Formula & Symmetry & Theory & Result \\
\hline
Ti3TaMo8 & Immm & r2SCAN & Drude plasma energy ħΩ_p 5.73 eV; root-mean-square Fermi velocity 5.63 ×10⁵ m/s; product of electrical resistivity ρ and carrier mean free path λ 8.98 ×10⁻¹⁶ Ω m²; minimum plasma frequency 4.35 eV; largest principal value of ωp 6.53 eV; ρλ product along the best axis 7.03 ×10⁻¹⁶ Ω m² \\
ZrSe2S & P21/m & r2SCAN+rVV10 & bulk/shear modulus ratio 1.73; longitudinal sound velocity vL 3.74 km s⁻¹; shear-wave speed cs 2.14 km s⁻¹; mean sound velocity vm 2.38 km s⁻¹; Debye temperature TD 250 K; minimal lattice thermal conductivity (k_min) 0.56 W/mK \\
Nb13Ru3 & Amm2 & r2SCAN & first-neighbor distance r(Nb–Ru) 2.69 Å \\
AcAuGa6 & P4/mmm & r2SCAN & Drude plasma energy ħΩ_p 4.62 eV; root-mean-square Fermi velocity 8.85 ×10⁵ m/s; product of electrical resistivity ρ and carrier mean free path λ 21.7 ×10⁻¹⁶ Ω m²; minimum plasma frequency 3.34 eV; largest principal value of ωp 5.14 eV; ρλ product along the best axis 18.0 ×10⁻¹⁶ Ω m² \\